Relaxed structures from a DFT study of O on Sb's site in GaSb (F-43m)

They can include metastable forms and reference structures, such as a clean host or a free molecule. Learned potentials proposed many of the starting structures, and made any amorphous part.

A periodic cell (Ga128OSb127, charge +1), relaxed in HSE06:
256
Lattice="-12.2811 12.2811 12.2811 12.2811 -12.2811 12.2811 12.2811 12.2811 -12.2811" pbc="T T T"
Sb 10.746 10.75 -10.738
Ga 9.217 9.209 -9.202
Sb 7.672 10.744 -7.663
Sb 13.815 10.744 -7.67
Sb 10.726 13.811 -7.653
Ga 9.214 6.137 -6.134
Ga 6.135 9.217 -6.123
Ga 12.282 9.203 -6.139
Ga 9.178 12.282 -6.103
Ga 6.141 15.35 -6.132
Sb 13.821 7.619 -4.658
Sb 4.61 4.609 -4.601
Sb 10.749 4.602 -4.604
Sb 7.674 7.677 -4.602
Sb 10.742 10.741 -4.601
Sb 4.59 10.761 -4.583
Sb 4.605 16.878 -4.59
Sb 7.622 13.812 -4.548
Ga 3.076 3.07 -3.069
Ga 6.135 6.149 -3.066
Ga 12.283 6.139 -3.073
Ga 18.417 6.136 -3.078
Ga 9.202 9.216 -3.066
Ga 15.351 9.174 -3.102
Ga 12.281 12.275 -3.069
Ga 3.076 15.319 -3.064
Ga 9.207 15.349 -3.068
Ga 3.062 9.3 -2.978
Ga 6.052 12.29 -2.978
Sb 13.821 10.724 -1.555
Sb 10.744 1.534 -1.533
Sb 16.884 1.54 -1.53
Sb 1.536 4.604 -1.535
Sb 7.673 4.607 -1.538
Sb 13.817 4.606 -1.533
Sb 4.594 7.687 -1.523
Sb 10.743 7.678 -1.538
Sb 7.664 10.758 -1.523
Sb 7.677 16.883 -1.531
Sb 4.605 19.941 -1.525
Sb 1.538 10.879 -1.372
Sb 4.473 13.813 -1.372
Ga 3.084 0.003 -0.005
Ga 15.345 0.006 0.002
Ga 21.495 0.005 0.006
Ga 6.142 3.067 -0.004
Ga 12.275 3.075 0
Ga 18.423 3.075 0.003
Ga 3.064 6.141 0.006
Ga 15.357 6.14 0
Ga 9.199 6.152 -0.003
Ga 6.115 9.237 -0.003
Ga 12.283 9.209 -0.005
Ga 9.211 12.288 0.006
Ga 6.136 15.355 -0.002
Ga 3.075 18.416 0.034
Ga 0 21.505 0.001
Ga 2.891 12.461 0.444
Sb 4.61 -1.537 1.535
Sb 16.879 -1.528 1.54
Sb 1.531 1.532 1.531
Sb 7.676 1.531 1.533
Sb 13.811 1.54 1.538
Sb 19.957 1.538 1.539
Sb -1.536 4.604 1.537
Sb 4.603 4.6 1.53
Sb 10.738 4.613 1.534
Sb 16.908 4.625 1.54
Sb 1.539 7.684 1.54
Sb 7.657 7.694 1.535
Sb 13.819 7.675 1.532
Sb 10.751 10.748 1.53
Sb -1.373 10.878 1.539
Sb 7.668 13.813 1.54
Sb 4.473 16.724 1.539
Sb 1.533 19.964 1.534
Sb 4.596 10.756 1.602
O 1.915 13.437 1.916
Ga 0.442 12.46 2.892
Ga 2.891 14.908 2.892
Ga 3.07 -3.066 3.072
Ga 15.352 -3.074 3.073
Ga -0.006 0.004 3.085
Ga 6.144 -0.002 3.073
Ga 12.275 -0.013 3.067
Ga 18.425 -0.001 3.073
Ga -3.069 3.07 3.077
Ga 3.065 3.068 3.065
Ga 9.213 3.065 3.065
Ga 15.365 3.076 3.066
Ga 0.006 6.14 3.064
Ga 6.146 6.129 3.062
Ga 12.286 6.138 3.065
Ga 3.102 9.167 3.102
Ga 9.222 9.206 3.062
Ga -2.979 9.299 3.063
Ga 6.185 12.25 3.103
Ga -3.065 15.319 3.077
Ga 9.211 15.346 3.065
Ga 6.052 18.33 3.064
Ga 0.032 18.416 3.077
Sb -1.373 13.813 4.474
Sb 1.538 16.724 4.475
Sb 10.743 -4.609 4.611
Sb 16.888 -4.602 4.618
Sb 7.673 -1.547 4.608
Sb 13.815 -1.539 4.608
Sb 4.598 1.53 4.599
Sb 10.745 1.528 4.602
Sb 16.89 1.537 4.607
Sb -4.602 4.609 4.61
Sb 1.53 4.6 4.604
Sb 7.677 4.598 4.598
Sb 13.823 4.606 4.601
Sb 4.626 7.642 4.627
Sb -1.524 7.687 4.594
Sb 10.753 7.674 4.597
Sb 7.71 10.725 4.627
Sb -4.584 10.76 4.591
Sb 1.602 10.756 4.596
Sb 4.596 13.749 4.597
Sb -4.591 16.878 4.606
Sb 7.665 16.875 4.595
Sb -1.527 19.941 4.607
Sb 4.591 19.934 4.592
Ga 6.135 -3.087 6.136
Ga 12.282 -3.071 6.149
Ga 3.072 -0.002 6.145
Ga 9.217 -0.008 6.143
Ga 15.351 0.001 6.137
Ga -0.005 3.068 6.143
Ga 6.126 3.074 6.127
Ga 12.281 3.07 6.127
Ga -3.067 6.149 6.136
Ga 3.061 6.129 6.146
Ga 15.359 6.134 6.143
Ga 9.201 6.151 6.122
Ga -6.124 9.216 6.135
Ga -0.004 9.236 6.115
Ga 6.147 9.204 6.148
Ga 12.277 9.224 6.127
Ga -2.98 12.289 6.052
Ga 9.222 12.29 6.147
Ga -6.133 15.35 6.142
Ga -0.004 15.354 6.137
Ga 6.115 15.355 6.116
Ga 3.062 18.33 6.053
Ga 15.351 -6.108 6.178
Ga 3.102 12.249 6.186
Sb 10.738 4.614 7.65
Sb -4.549 13.811 7.623
Sb 10.744 -7.673 7.674
Sb 7.675 -4.608 7.676
Sb 13.821 -4.552 7.734
Sb 4.607 -1.547 7.674
Sb 10.755 -1.535 7.692
Sb 1.532 1.532 7.677
Sb 7.656 1.526 7.657
Sb 13.814 1.538 7.669
Sb -1.538 4.608 7.674
Sb 4.597 4.598 7.678
Sb -4.603 7.676 7.675
Sb 1.534 7.694 7.658
Sb 7.679 7.673 7.679
Sb 13.825 7.695 7.656
Sb -7.664 10.743 7.673
Sb 4.626 10.725 7.71
Sb -1.524 10.757 7.665
Sb 10.753 10.754 7.678
Sb 1.539 13.812 7.669
Sb 7.658 13.817 7.659
Sb 4.594 16.875 7.665
Ga 12.284 -6.137 9.213
Ga 9.215 -3.076 9.215
Ga 6.142 -0.008 9.218
Ga 12.314 -0.005 9.217
Ga 3.065 3.065 9.214
Ga 9.163 3.107 9.164
Ga -6.135 6.137 9.215
Ga -0.004 6.152 9.2
Ga 6.121 6.151 9.202
Ga 12.245 6.189 9.163
Ga -9.203 9.208 9.218
Ga -3.067 9.215 9.203
Ga 3.061 9.206 9.223
Ga 9.201 9.23 9.202
Ga -6.104 12.281 9.179
Ga 0.005 12.287 9.211
Ga 6.146 12.29 9.223
Ga -3.07 15.349 9.208
Ga 3.064 15.346 9.212
Ga 9.2 15.354 9.201
Sb 7.674 -7.673 10.744
Sb 4.61 -4.609 10.743
Sb -1.534 1.534 10.746
Sb 4.601 1.528 10.746
Sb 10.684 1.509 10.685
Sb 1.533 4.613 10.739
Sb 7.649 4.614 10.739
Sb 13.843 4.667 10.685
Sb -1.539 7.678 10.744
Sb 10.738 7.702 10.739
Sb -10.738 10.75 10.746
Sb -4.602 10.74 10.743
Sb -7.654 13.811 10.726
Sb 10.739 13.817 10.739
Sb 10.75 -4.607 10.75
Sb 7.691 -1.535 10.755
Sb 4.597 7.675 10.754
Sb 1.529 10.748 10.752
Sb 7.677 10.754 10.754
Ga 11.95 3.401 11.951
Ga 9.162 6.189 12.246
Ga 12.276 -9.211 12.277
Ga 9.212 -6.137 12.284
Ga 6.148 -3.071 12.283
Ga 12.278 -3.065 12.278
Ga 3.066 -0.013 12.276
Ga 9.216 -0.005 12.315
Ga 0 3.075 12.277
Ga 6.126 3.07 12.282
Ga -3.074 6.139 12.285
Ga 3.065 6.138 12.287
Ga -6.14 9.202 12.283
Ga -0.005 9.209 12.284
Ga 6.126 9.225 12.278
Ga -3.07 12.275 12.282
Sb 7.733 -4.552 13.821
Sb 4.607 -1.539 13.815
Sb 1.538 1.54 13.812
Sb 7.668 1.538 13.815
Sb -1.534 4.606 13.818
Sb 4.601 4.606 13.824
Sb 10.684 4.667 13.844
Sb -4.659 7.618 13.822
Sb 1.532 7.676 13.821
Sb 7.656 7.696 13.827
Sb -1.556 10.724 13.822
Ga 0.002 0.006 15.346
Ga 6.177 -6.109 15.351
Ga 3.072 -3.074 15.353
Ga 6.136 0 15.352
Ga 3.066 3.076 15.365
Ga 0 6.14 15.358
Ga 6.142 6.134 15.36
Ga -3.103 9.174 15.352
Sb 4.617 -4.603 16.888
Sb 1.54 -1.528 16.88
Sb -1.53 1.54 16.885
Sb 4.606 1.536 16.891
Sb 1.54 4.626 16.909
Ga 3.072 -0.002 18.426
Ga 0.003 3.075 18.424
Ga -3.079 6.137 18.418
Sb 1.539 1.538 19.958
Ga 0.006 0.005 21.495

A periodic cell (Ga128OSb127, charge +1), relaxed in DD-r2SCAN (6.5% exact exchange):
256
Lattice="-12.2438 12.2438 12.2438 12.2438 -12.2438 12.2438 12.2438 12.2438 -12.2438" pbc="T T T"
Sb 10.713 10.718 -10.705
Ga 9.189 9.181 -9.174
Sb 7.649 10.711 -7.641
Sb 10.693 13.769 -7.63
Ga 9.186 6.118 -6.115
Ga 6.116 9.188 -6.105
Ga 12.245 9.175 -6.12
Ga 9.151 12.244 -6.085
Ga 6.123 15.303 -6.114
Sb 4.596 4.595 -4.587
Sb 10.716 4.588 -4.589
Sb 13.778 7.596 -4.643
Sb 7.651 7.653 -4.588
Sb 4.577 10.727 -4.57
Sb 10.71 10.708 -4.587
Sb 4.592 16.827 -4.577
Sb 7.599 13.77 -4.534
Ga 3.066 3.06 -3.059
Ga 6.117 6.13 -3.056
Ga 12.246 6.12 -3.064
Ga 18.361 6.118 -3.069
Ga 15.304 9.146 -3.092
Ga 9.174 9.187 -3.056
Ga 12.244 12.238 -3.059
Ga 3.067 15.274 -3.056
Ga 9.179 15.302 -3.059
Ga 3.053 9.27 -2.97
Ga 6.034 12.251 -2.97
Sb 13.778 10.691 -1.55
Sb 10.712 1.529 -1.528
Sb 16.833 1.535 -1.525
Sb 1.531 4.59 -1.531
Sb 7.649 4.594 -1.533
Sb 13.775 4.592 -1.529
Sb 4.58 7.663 -1.519
Sb 10.711 7.655 -1.533
Sb 7.641 10.724 -1.519
Sb 4.592 19.882 -1.522
Sb 1.532 10.843 -1.371
Sb 4.461 13.772 -1.371
Ga 3.074 0.004 -0.005
Ga 15.299 0.005 0.002
Ga 21.429 0.005 0.006
Ga 6.123 3.058 -0.004
Ga 12.238 3.066 0.001
Ga 18.367 3.065 0.003
Ga 3.054 6.122 0.006
Ga 9.171 6.133 -0.003
Ga 15.31 6.121 0.001
Ga 6.094 9.21 -0.002
Ga 12.246 9.181 -0.004
Ga 9.182 12.25 0.006
Ga 6.117 15.308 -0.003
Ga 3.067 18.361 0.031
Ga 0.001 21.44 0.002
Ga 2.876 12.428 0.437
Sb 4.595 -1.532 1.53
Sb 16.829 -1.525 1.535
Sb 1.526 1.528 1.527
Sb 7.652 1.527 1.528
Sb 13.77 1.535 1.534
Sb 19.896 1.533 1.534
Sb -1.532 4.59 1.532
Sb 4.589 4.587 1.526
Sb 10.705 4.599 1.53
Sb 16.856 4.611 1.536
Sb 1.534 7.66 1.535
Sb 7.633 7.671 1.53
Sb 13.777 7.652 1.528
Sb 10.718 10.715 1.526
Sb -1.372 10.843 1.533
Sb 7.644 13.77 1.535
Sb 4.461 16.676 1.533
Sb 1.528 19.903 1.529
Sb 4.578 10.727 1.594
O 1.901 13.403 1.902
Ga 0.436 12.428 2.877
Ga 2.876 14.868 2.877
Ga 3.061 -3.056 3.062
Ga 15.306 -3.065 3.063
Ga -0.006 0.004 3.075
Ga 6.126 -0.002 3.063
Ga 12.238 -0.014 3.057
Ga 18.369 -0.002 3.063
Ga -3.06 3.06 3.067
Ga 3.056 3.059 3.057
Ga 9.185 3.056 3.056
Ga 15.318 3.066 3.057
Ga 0.005 6.122 3.055
Ga 6.126 6.111 3.053
Ga 12.249 6.119 3.056
Ga 3.091 9.142 3.092
Ga 9.193 9.178 3.053
Ga 15.306 9.179 3.063
Ga -2.971 9.27 3.054
Ga 6.163 12.213 3.092
Ga -3.057 15.274 3.068
Ga 9.182 15.299 3.055
Ga 6.034 18.275 3.054
Ga 0.03 18.361 3.068
Sb -1.372 13.772 4.462
Sb 1.532 16.676 4.462
Sb 10.71 -4.596 4.596
Sb 16.837 -4.589 4.603
Sb 1.529 -1.532 4.596
Sb 7.649 -1.542 4.594
Sb 13.773 -1.535 4.593
Sb 4.585 1.526 4.586
Sb 10.713 1.523 4.588
Sb 16.839 1.531 4.593
Sb -4.588 4.595 4.597
Sb 1.525 4.587 4.59
Sb 7.653 4.584 4.584
Sb 13.781 4.591 4.588
Sb 4.611 7.62 4.612
Sb -1.52 7.664 4.581
Sb 10.72 7.651 4.584
Sb -4.57 10.727 4.578
Sb 1.593 10.727 4.579
Sb 7.684 10.693 4.612
Sb 4.578 13.711 4.579
Sb -4.578 16.827 4.593
Sb 7.641 16.824 4.581
Sb -1.523 19.882 4.593
Sb 4.577 19.875 4.578
Ga -2.971 12.251 6.035
Ga 3.053 18.275 6.035
Ga 6.116 -3.077 6.117
Ga 12.245 -3.062 6.13
Ga 3.062 -0.002 6.127
Ga 9.189 -0.008 6.124
Ga 15.304 0 6.118
Ga -0.005 3.058 6.124
Ga 6.11 3.065 6.111
Ga 12.245 3.06 6.109
Ga -3.057 6.13 6.118
Ga 3.052 6.111 6.127
Ga 9.173 6.131 6.104
Ga 15.312 6.115 6.124
Ga -6.106 9.188 6.117
Ga -0.003 9.21 6.095
Ga 6.128 9.177 6.129
Ga 12.239 9.195 6.11
Ga 9.193 12.252 6.127
Ga -6.115 15.303 6.123
Ga -0.004 15.308 6.118
Ga 6.094 15.308 6.095
Ga 15.304 -6.09 6.159
Ga 3.091 12.213 6.164
Sb 4.593 -1.542 7.65
Sb 7.635 1.521 7.636
Sb 13.772 1.532 7.646
Sb 10.706 4.598 7.627
Sb 1.529 7.671 7.634
Sb 13.783 7.669 7.636
Sb -7.641 10.711 7.65
Sb -1.52 10.724 7.642
Sb -4.535 13.77 7.6
Sb 1.534 13.77 7.645
Sb 7.633 13.775 7.634
Sb 4.58 16.824 7.642
Sb 10.711 -7.65 7.65
Sb 7.651 -4.595 7.652
Sb 13.778 -4.539 7.709
Sb 10.721 -1.532 7.667
Sb 1.527 1.527 7.654
Sb -1.534 4.594 7.65
Sb 4.583 4.584 7.654
Sb 7.655 7.649 7.656
Sb -4.589 7.653 7.652
Sb 4.611 10.693 7.685
Sb 10.72 10.721 7.654
Ga 9.139 3.097 9.14
Ga 12.207 6.165 9.14
Ga 12.246 -6.119 9.185
Ga 9.186 -3.067 9.187
Ga 6.124 -0.008 9.19
Ga 12.274 -0.007 9.188
Ga 3.055 3.055 9.186
Ga -6.116 6.118 9.187
Ga -0.004 6.133 9.172
Ga 6.103 6.131 9.174
Ga -9.175 9.181 9.19
Ga -3.057 9.187 9.175
Ga 3.052 9.178 9.194
Ga 9.173 9.201 9.174
Ga -6.086 12.244 9.152
Ga 0.005 12.25 9.183
Ga 6.126 12.252 9.194
Ga -3.06 15.302 9.18
Ga 3.054 15.299 9.183
Ga 9.171 15.308 9.172
Sb 7.649 -7.65 10.711
Sb 4.596 -4.596 10.711
Sb 10.717 -4.593 10.717
Sb 7.666 -1.532 10.722
Sb -1.529 1.529 10.713
Sb 4.587 1.523 10.714
Sb 10.658 1.503 10.659
Sb -4.59 4.588 10.717
Sb 1.529 4.599 10.706
Sb 7.626 4.598 10.707
Sb 13.801 4.646 10.659
Sb -1.534 7.655 10.711
Sb 4.583 7.651 10.721
Sb 10.706 7.678 10.707
Sb -10.706 10.718 10.714
Sb -4.588 10.709 10.711
Sb 1.525 10.715 10.719
Sb 7.653 10.721 10.721
Sb -7.631 13.769 10.694
Sb 10.705 13.776 10.706
Ga 11.933 3.371 11.934
Ga 12.238 -9.183 12.239
Ga 9.184 -6.119 12.246
Ga 6.129 -3.062 12.246
Ga 12.24 -3.057 12.241
Ga 3.057 -0.014 12.239
Ga 0 3.066 12.239
Ga 6.108 3.06 12.245
Ga -3.065 6.12 12.246
Ga 3.055 6.119 12.25
Ga 9.139 6.165 12.208
Ga -6.121 9.176 12.246
Ga -0.005 9.181 12.247
Ga 6.11 9.195 12.24
Ga -3.06 12.238 12.245
Ga 9.187 -0.007 12.275
Sb 7.709 -4.539 13.779
Sb 4.592 -1.535 13.774
Sb 1.533 1.535 13.77
Sb 7.645 1.532 13.773
Sb -1.529 4.592 13.776
Sb 4.587 4.591 13.782
Sb 10.658 4.646 13.802
Sb -4.644 7.596 13.779
Sb 1.527 7.652 13.778
Sb 7.635 7.669 13.784
Sb -1.551 10.691 13.779
Ga 6.158 -6.09 15.305
Ga 0.001 0.005 15.3
Ga 6.117 0 15.305
Ga 3.057 3.066 15.319
Ga 0 6.121 15.311
Ga 6.123 6.115 15.313
Ga -3.093 9.146 15.305
Sb 4.602 -4.589 16.838
Sb 1.534 -1.525 16.83
Sb -1.526 1.535 16.834
Sb 4.592 1.531 16.84
Sb 1.535 4.611 16.857
Ga 3.062 -0.002 18.37
Ga 0.002 3.065 18.368
Ga -3.07 6.118 18.361
Sb 1.533 1.533 19.897
Ga 0.005 0.005 21.43

A periodic cell (Ga128OSb127, charge +1), relaxed in r2SCAN:
256
Lattice="-12.2643 12.2643 12.2643 12.2643 -12.2643 12.2643 12.2643 12.2643 -12.2643" pbc="T T T"
Sb 10.731 10.736 -10.723
Ga 9.205 9.196 -9.19
Sb 7.662 10.729 -7.653
Sb 10.711 13.793 -7.643
Ga 9.201 6.128 -6.125
Ga 6.127 9.203 -6.116
Ga 12.265 9.191 -6.13
Ga 9.166 12.264 -6.095
Ga 6.133 15.329 -6.125
Sb 13.801 7.609 -4.651
Sb 4.603 4.602 -4.595
Sb 10.734 4.595 -4.597
Sb 7.664 7.666 -4.595
Sb 4.585 10.745 -4.577
Sb 10.728 10.727 -4.595
Sb 4.6 16.855 -4.585
Sb 7.612 13.793 -4.542
Ga 3.071 3.066 -3.065
Ga 6.127 6.141 -3.062
Ga 12.266 6.131 -3.069
Ga 18.391 6.128 -3.074
Ga 9.189 9.203 -3.062
Ga 15.33 9.162 -3.097
Ga 12.264 12.258 -3.064
Ga 3.072 15.3 -3.061
Ga 9.195 15.328 -3.064
Ga 3.058 9.286 -2.975
Ga 6.044 12.272 -2.975
Sb 13.801 10.709 -1.553
Sb 10.73 1.532 -1.531
Sb 16.861 1.538 -1.528
Sb 1.534 4.598 -1.533
Sb 7.662 4.601 -1.535
Sb 13.798 4.6 -1.531
Sb 4.587 7.676 -1.522
Sb 10.729 7.668 -1.535
Sb 7.654 10.742 -1.522
Sb 4.6 19.915 -1.524
Sb 1.534 10.861 -1.374
Sb 4.469 13.796 -1.374
Ga 3.079 0.004 -0.005
Ga 15.325 0.005 0.002
Ga 21.465 0.005 0.006
Ga 6.133 3.063 -0.004
Ga 12.259 3.071 0
Ga 18.398 3.07 0.003
Ga 3.059 6.132 0.006
Ga 9.186 6.143 -0.003
Ga 15.336 6.131 0.001
Ga 6.105 9.225 -0.003
Ga 12.266 9.196 -0.004
Ga 9.198 12.271 0.006
Ga 6.127 15.334 -0.003
Ga 3.072 18.391 0.031
Ga 0.001 21.476 0.002
Ga 2.881 12.449 0.437
Sb 4.603 -1.534 1.533
Sb 16.858 -1.528 1.538
Sb 1.528 1.53 1.529
Sb 7.665 1.53 1.531
Sb 13.793 1.537 1.536
Sb 19.93 1.536 1.537
Sb -1.534 4.598 1.534
Sb 4.597 4.594 1.528
Sb 10.723 4.607 1.532
Sb 16.885 4.619 1.538
Sb 1.536 7.673 1.537
Sb 7.646 7.684 1.533
Sb 13.8 7.664 1.531
Sb 10.736 10.733 1.528
Sb -1.374 10.861 1.535
Sb 7.657 13.794 1.537
Sb 4.469 16.704 1.535
Sb 1.531 19.936 1.532
Sb 4.585 10.745 1.596
O 1.903 13.427 1.904
Ga 0.436 12.449 2.881
Ga 2.881 14.894 2.881
Ga 3.066 -3.062 3.067
Ga 15.332 -3.07 3.068
Ga -0.006 0.004 3.08
Ga 6.136 -0.002 3.068
Ga 12.258 -0.014 3.063
Ga 18.4 -0.002 3.068
Ga -3.065 3.066 3.072
Ga 3.061 3.065 3.062
Ga 9.2 3.061 3.061
Ga 15.344 3.071 3.063
Ga 0.005 6.132 3.06
Ga 6.137 6.121 3.058
Ga 12.269 6.129 3.061
Ga 3.096 9.157 3.097
Ga 9.209 9.193 3.058
Ga 15.332 9.194 3.068
Ga -2.976 9.286 3.059
Ga 6.173 12.234 3.097
Ga -3.062 15.3 3.073
Ga 9.198 15.325 3.06
Ga 6.044 18.306 3.059
Ga 0.03 18.391 3.073
Sb -1.374 13.795 4.469
Sb 1.534 16.704 4.47
Sb 10.728 -4.603 4.604
Sb 16.865 -4.596 4.611
Sb 1.532 -1.534 4.604
Sb 7.662 -1.544 4.602
Sb 13.796 -1.537 4.601
Sb 4.593 1.529 4.594
Sb 10.731 1.525 4.595
Sb 16.867 1.534 4.6
Sb -4.595 4.602 4.604
Sb 1.528 4.594 4.597
Sb 7.666 4.592 4.592
Sb 13.804 4.599 4.595
Sb 4.618 7.633 4.619
Sb -1.522 7.676 4.588
Sb 10.738 7.664 4.592
Sb -4.578 10.745 4.586
Sb 1.596 10.745 4.586
Sb 7.697 10.711 4.619
Sb 4.585 13.734 4.586
Sb -4.586 16.855 4.601
Sb 7.654 16.852 4.588
Sb -1.525 19.915 4.601
Sb 4.585 19.908 4.586
Ga -2.976 12.272 6.045
Ga 3.058 18.306 6.045
Ga 6.127 -3.082 6.128
Ga 12.265 -3.067 6.14
Ga 3.067 -0.002 6.137
Ga 9.205 -0.008 6.135
Ga 15.33 0 6.128
Ga -0.005 3.063 6.134
Ga 6.12 3.07 6.121
Ga 12.265 3.065 6.119
Ga -3.063 6.141 6.128
Ga 3.057 6.121 6.137
Ga 9.188 6.142 6.114
Ga 15.338 6.125 6.135
Ga -6.117 9.203 6.128
Ga -0.004 9.225 6.105
Ga 6.138 9.192 6.139
Ga 12.26 9.21 6.121
Ga 9.209 12.273 6.137
Ga -6.125 15.329 6.134
Ga -0.004 15.334 6.128
Ga 6.105 15.334 6.105
Ga 15.33 -6.101 6.169
Ga 3.096 12.234 6.173
Sb 7.648 1.523 7.649
Sb 10.724 4.606 7.64
Sb 1.532 7.684 7.647
Sb 13.807 7.682 7.649
Sb -4.543 13.793 7.613
Sb 7.646 13.798 7.647
Sb 10.729 -7.663 7.663
Sb 7.664 -4.603 7.665
Sb 13.801 -4.547 7.722
Sb 4.601 -1.544 7.663
Sb 10.739 -1.535 7.68
Sb 1.53 1.53 7.666
Sb 13.795 1.535 7.659
Sb -1.536 4.601 7.663
Sb 4.591 4.592 7.667
Sb -4.596 7.666 7.665
Sb 7.668 7.662 7.668
Sb -7.654 10.729 7.663
Sb -1.522 10.742 7.655
Sb 4.618 10.711 7.698
Sb 10.738 10.739 7.667
Sb 1.536 13.794 7.657
Sb 4.587 16.852 7.655
Ga 12.266 -6.129 9.2
Ga 9.201 -3.073 9.202
Ga 6.134 -0.008 9.206
Ga 12.294 -0.007 9.204
Ga 3.061 3.061 9.201
Ga 9.155 3.102 9.156
Ga -6.126 6.128 9.202
Ga -0.004 6.143 9.187
Ga 6.113 6.142 9.189
Ga 12.228 6.175 9.156
Ga -9.191 9.196 9.206
Ga -3.063 9.203 9.19
Ga 3.057 9.193 9.209
Ga 9.188 9.217 9.189
Ga -6.096 12.264 9.167
Ga 0.005 12.271 9.198
Ga 6.137 12.273 9.209
Ga -3.065 15.328 9.195
Ga 3.059 15.325 9.198
Ga 9.187 15.334 9.187
Sb 7.662 -7.663 10.729
Sb 4.603 -4.603 10.729
Sb 10.734 -4.601 10.735
Sb 7.679 -1.535 10.74
Sb -1.532 1.532 10.731
Sb 4.594 1.525 10.732
Sb 10.677 1.506 10.678
Sb -4.597 4.596 10.735
Sb 1.531 4.607 10.724
Sb 7.639 4.606 10.725
Sb 13.824 4.653 10.678
Sb -1.536 7.668 10.729
Sb 4.591 7.664 10.739
Sb 10.724 7.691 10.725
Sb -10.724 10.736 10.732
Sb -4.596 10.727 10.729
Sb 1.527 10.733 10.736
Sb 7.666 10.739 10.739
Sb -7.644 13.793 10.712
Sb 10.723 13.799 10.724
Ga 11.959 3.371 11.96
Ga 9.155 6.175 12.229
Ga 12.259 -9.198 12.26
Ga 9.199 -6.129 12.267
Ga 6.139 -3.067 12.266
Ga 12.26 -3.061 12.261
Ga 3.062 -0.014 12.259
Ga 9.203 -0.007 12.295
Ga -0.001 3.071 12.26
Ga 6.118 3.065 12.266
Ga -3.07 6.131 12.267
Ga 3.061 6.13 12.27
Ga -6.131 9.191 12.266
Ga -0.005 9.197 12.267
Ga 6.12 9.21 12.26
Ga -3.065 12.258 12.265
Sb 7.721 -4.547 13.802
Sb 4.6 -1.538 13.797
Sb 1.535 1.537 13.794
Sb 7.658 1.535 13.796
Sb -1.532 4.6 13.799
Sb 4.594 4.599 13.805
Sb 10.677 4.653 13.825
Sb -4.652 7.609 13.802
Sb 1.53 7.665 13.801
Sb 7.648 7.682 13.807
Sb -1.554 10.71 13.802
Ga 6.168 -6.101 15.331
Ga 0.001 0.005 15.326
Ga 6.127 0 15.331
Ga 3.062 3.071 15.345
Ga 0 6.131 15.337
Ga 6.134 6.125 15.339
Ga -3.098 9.162 15.331
Sb 4.61 -4.597 16.866
Sb 1.537 -1.528 16.858
Sb -1.529 1.538 16.862
Sb 4.6 1.534 16.868
Sb 1.537 4.619 16.886
Ga 3.068 -0.002 18.401
Ga 0.002 3.07 18.399
Ga -3.075 6.128 18.392
Sb 1.536 1.536 19.931
Ga 0.005 0.005 21.466
